Relaxed structures from a DFT study of the reaction N-GaEt2* + N2H4 → N-GaEt(NHNH2)* + C2H6 (co-reactant's ligand exchange; following N-H* + GaEt3 → N-GaEt2* + C2H6; the grafted Ga is bonded to one N and one NH2 of the surface) on β-Si3N4(0001) with 6.0 NH2 and 6.0 NH per nm²

They can include metastable forms, forms that only their symmetry keeps from distorting, and reference structures, such as a clean host or a free molecule. Many lattices were held, and may come from another functional. Learned potentials proposed many of the starting structures, and made any amorphous part.

A slab (2 C, 1 Ga, 52 H, 71 N and 45 Si atoms), relaxed in r2SCAN+rVV10 with the first 60 atoms held:
171
Lattice="13.1581 0 0 -6.5791 11.3953 0 0 0 25" pbc="T T F"
H 10.907 0.976 6
H 6.859 1.361 6
H 1.971 1.461 6
H 4.328 4.775 6
H 0.28 5.159 6
H 8.55 5.26 6
H -2.251 8.573 6
H 6.859 8.958 6
H 1.971 9.058 6
H 4.546 1.866 6.36
H -0.657 2.727 6.36
H 9.268 3.005 6.359
H -2.033 5.664 6.36
H 5.922 6.525 6.36
H 2.69 6.803 6.359
H 4.546 9.463 6.36
H -0.657 10.323 6.36
H -3.89 10.602 6.359
N 8.772 0 7.197
Si 10.487 0.212 7.197
Si 7.731 1.378 7.197
Si 1.52 2.207 7.197
N -0.203 2.392 7.197
N 4.609 2.426 7.197
N 8.752 2.779 7.197
N 2.193 3.798 7.197
Si 3.908 4.011 7.197
Si 1.152 5.177 7.197
Si 8.099 6.006 7.197
N -1.97 6.225 7.197
N 6.376 6.19 7.197
N 2.173 6.577 7.197
N -4.386 7.597 7.197
Si -2.672 7.809 7.197
Si 7.731 8.975 7.197
Si 1.52 9.804 7.197
N -0.203 9.989 7.197
N 4.609 10.023 7.197
N -4.406 10.375 7.197
N 4.386 0 8.649
N 10.985 1.02 8.649
N 1.97 1.372 8.649
N 6.782 1.406 8.649
Si 5.059 1.591 8.649
Si -1.152 2.42 8.649
Si 9.251 3.586 8.649
N -2.193 3.798 8.649
N 4.406 4.818 8.649
N 0.203 5.205 8.649
N 8.549 5.171 8.649
Si -1.52 5.39 8.649
Si 5.427 6.218 8.649
Si 2.672 7.384 8.649
N 4.386 7.597 8.649
N -2.173 8.617 8.649
N 1.97 8.969 8.649
N 6.782 9.003 8.649
Si 5.059 9.188 8.649
Si -1.152 10.017 8.649
Si -3.908 11.183 8.649
Si 10.493 0.196 10.098
Si 7.739 1.384 10.097
Si 1.505 2.207 10.105
N -0.221 2.397 10.091
N 4.617 2.412 10.096
N 8.752 2.792 10.094
N 2.193 3.798 10.125
Si 3.913 3.997 10.102
Si 1.159 5.187 10.1
Si 8.084 6.006 10.102
N -1.96 6.218 10.097
N 6.359 6.187 10.097
N 2.185 6.584 10.089
N -4.383 7.596 10.131
Si -2.663 7.804 10.103
Si 7.739 8.985 10.1
Si 1.506 9.801 10.097
N -0.218 9.988 10.104
N 4.623 10.01 10.095
N -4.397 10.386 10.096
N 2.194 11.393 10.123
N 10.983 1.007 11.547
Si 5.075 1.575 11.548
Si -1.183 2.419 11.539
Si 2.672 7.395 11.548
N 1.973 8.971 11.534
N 1.944 1.377 11.562
N 6.794 1.402 11.552
Si 9.232 3.599 11.557
N 10.947 3.81 11.641
N 4.42 4.783 11.563
N 0.213 5.217 11.553
N 8.522 5.174 11.56
Si -1.503 5.389 11.557
Si 5.415 6.196 11.561
N 4.391 7.59 11.648
N -2.168 8.609 11.563
N 6.801 9.007 11.556
Si 5.08 9.18 11.555
Si -1.135 10.01 11.593
Si -3.909 11.202 11.552
N -2.19 11.391 11.636
N -0.199 2.443 12.919
N 4.57 2.429 12.946
N 8.741 2.712 12.939
N 2.185 6.498 12.921
N 4.586 10.049 12.938
N -4.382 10.303 12.925
Si 10.489 0.222 13.01
Si 7.732 1.327 13
Si 1.481 2.207 13.03
Si 3.891 4 13.02
Si 1.151 5.141 13.01
Si 8.106 6.003 13.021
N 6.414 6.211 12.951
N -2.004 6.258 12.954
Si -2.7 7.814 12.991
Si 7.724 8.966 13.021
Si 1.533 9.788 13
N -0.153 10.003 12.982
N 2.194 3.775 13.152
N 8.764 7.594 13.171
N 2.207 11.375 13.167
H 9.513 2.646 13.606
H -0.531 3.122 13.604
H -2.458 5.62 13.613
H 2.952 6.436 13.592
H 6.077 6.896 13.629
H 4.108 9.419 13.59
H 4.266 1.766 13.657
H -3.846 10.569 13.747
N 2.2 8.927 14.342
N 10.904 1.132 14.422
N 4.321 4.895 14.432
N 0.165 5.052 14.421
N 8.694 5.178 14.423
H 1.924 7.96 14.441
N 6.741 8.909 14.437
H 1.131 0.542 14.516
N 6.754 1.286 14.457
N 1.705 1.383 14.519
H 6.132 2.088 14.527
H 8.411 4.215 14.543
N -2.151 8.588 14.51
H 6.025 9.618 14.531
H 11.873 1.388 14.557
H 5.295 5.121 14.58
H -0.524 5.763 14.604
H 2.663 1.061 14.703
Ga -0.911 10.308 14.7
H -1.631 7.888 15.034
H -2.934 8.885 15.105
N 4.153 0.03 15.215
H 2.16 9.412 15.226
H 10.493 0.779 15.277
H 7.357 1.262 15.275
H 3.863 4.598 15.283
H 0.609 4.7 15.258
H 8.609 5.702 15.284
H 7.251 8.771 15.3
H 4.568 0.812 15.725
N -3.276 10.683 16.135
H 0.488 7.855 16.243
H -4.109 11.24 16.319
C 0.028 9.986 16.445
H 1.046 10.392 16.413
C 0.042 8.549 16.965
H -2.807 10.554 17.032
H -0.974 8.19 17.169
H -0.494 10.625 17.173
H 0.603 8.439 17.901

A slab (2 C, 1 Ga, 52 H, 71 N and 45 Si atoms), relaxed in r2SCAN+rVV10 with the first 60 atoms held:
171
Lattice="13.1581 0 0 -6.5791 11.3953 0 0 0 25" pbc="T T F"
H 10.907 0.976 6
H 6.859 1.361 6
H 1.971 1.461 6
H 4.328 4.775 6
H 0.28 5.159 6
H 8.55 5.26 6
H -2.251 8.573 6
H 6.859 8.958 6
H 1.971 9.058 6
H 4.546 1.866 6.36
H -0.657 2.727 6.36
H 9.268 3.005 6.359
H -2.033 5.664 6.36
H 5.922 6.525 6.36
H 2.69 6.803 6.359
H 4.546 9.463 6.36
H -0.657 10.323 6.36
H -3.89 10.602 6.359
N 8.772 0 7.197
Si 10.487 0.212 7.197
Si 7.731 1.378 7.197
Si 1.52 2.207 7.197
N -0.203 2.392 7.197
N 4.609 2.426 7.197
N 8.752 2.779 7.197
N 2.193 3.798 7.197
Si 3.908 4.011 7.197
Si 1.152 5.177 7.197
Si 8.099 6.006 7.197
N -1.97 6.225 7.197
N 6.376 6.19 7.197
N 2.173 6.577 7.197
N -4.386 7.597 7.197
Si -2.672 7.809 7.197
Si 7.731 8.975 7.197
Si 1.52 9.804 7.197
N -0.203 9.989 7.197
N 4.609 10.023 7.197
N -4.406 10.375 7.197
N 4.386 0 8.649
N 10.985 1.02 8.649
N 1.97 1.372 8.649
N 6.782 1.406 8.649
Si 5.059 1.591 8.649
Si -1.152 2.42 8.649
Si 9.251 3.586 8.649
N -2.193 3.798 8.649
N 4.406 4.818 8.649
N 0.203 5.205 8.649
N 8.549 5.171 8.649
Si -1.52 5.39 8.649
Si 5.427 6.218 8.649
Si 2.672 7.384 8.649
N 4.386 7.597 8.649
N -2.173 8.617 8.649
N 1.97 8.969 8.649
N 6.782 9.003 8.649
Si 5.059 9.188 8.649
Si -1.152 10.017 8.649
Si -3.908 11.183 8.649
Si 10.491 0.192 10.099
Si 7.74 1.384 10.087
Si 1.504 2.205 10.1
N -0.219 2.387 10.089
N 4.61 2.411 10.09
N 8.756 2.788 10.088
N 2.194 3.795 10.131
Si 3.913 3.998 10.099
Si 1.162 5.187 10.097
Si 8.089 6.01 10.101
N -1.96 6.216 10.09
N 6.363 6.191 10.093
N 2.183 6.586 10.087
N -4.377 7.599 10.14
Si -2.651 7.808 10.116
Si 7.74 8.985 10.103
Si 1.492 9.797 10.111
N -0.231 9.996 10.124
N 4.619 10.006 10.096
N -4.397 10.386 10.093
N 2.19 11.389 10.131
N 6.789 1.43 11.538
Si 5.063 1.578 11.541
Si -1.175 2.398 11.54
Si 9.247 3.603 11.54
N 0.215 5.211 11.546
Si -1.503 5.367 11.534
Si 2.668 7.399 11.545
N 10.989 0.989 11.554
N 1.937 1.368 11.554
N 10.96 3.787 11.612
N 4.425 4.786 11.556
N 8.523 5.168 11.554
Si 5.418 6.203 11.554
N 4.387 7.592 11.638
N -2.144 8.592 11.59
N 1.931 8.963 11.565
N 6.799 9.016 11.559
Si 5.077 9.18 11.559
Si -1.138 10.014 11.642
Si -3.914 11.194 11.554
N 4.379 0 11.652
N -0.184 2.434 12.922
N 4.534 2.426 12.936
N 8.781 2.717 12.925
N -2.032 6.199 12.916
N 6.421 6.221 12.938
N 2.219 6.463 12.9
N 4.561 10.032 12.945
N -4.391 10.305 12.935
Si 10.483 0.208 13.019
Si 7.767 1.352 12.95
Si 1.501 2.206 13.008
Si 3.886 4.014 13.011
Si 1.143 5.143 13.005
Si 8.114 6 13.02
Si -2.673 7.772 13.023
Si 7.729 8.949 13.022
Si 1.5 9.783 13.052
N -0.182 10.097 13.06
N 2.186 3.779 13.176
N -4.381 7.587 13.186
N 2.194 11.382 13.176
H 4.027 1.793 13.561
H 9.56 2.636 13.584
H -0.522 3.109 13.609
H -2.443 5.564 13.601
H 3 6.37 13.554
H 6.091 6.914 13.612
H 4.085 9.406 13.604
H -3.65 10.304 13.633
H 5.984 2.165 14.201
H 2.012 7.862 14.195
N 10.909 1.124 14.422
N 2.005 1.36 14.41
N 6.707 1.455 14.358
N 4.34 4.908 14.412
N 0.145 5.096 14.412
N 8.676 5.16 14.42
N 2.14 8.856 14.351
N 6.728 8.88 14.424
H 1.653 0.421 14.536
H 8.396 4.195 14.531
H 5.313 5.158 14.527
H -0.538 5.833 14.523
N -2.149 8.522 14.491
H 6.015 9.589 14.535
H 11.888 1.339 14.557
H -1.154 8.425 14.663
Ga -0.65 10.99 14.754
H 7.204 1.628 15.231
H 10.486 0.787 15.279
H 2.002 1.882 15.275
H 3.919 4.611 15.282
H 0.65 4.932 15.274
H 8.59 5.675 15.287
H -2.676 8.221 15.302
H 7.206 8.683 15.293
H 1.855 9.06 15.309
H -3.185 11.08 15.41
H 1.653 10.922 15.641
C -2.232 11.219 15.911
H 4.306 2.006 15.966
N 0.745 10.866 16.101
H -2.141 10.396 16.634
C 4.397 1.157 16.653
H -0.116 9.25 16.942
N 0.822 9.644 16.904
H 5.347 1.27 17.186
H 3.591 1.253 17.392
H 1.011 9.932 17.862
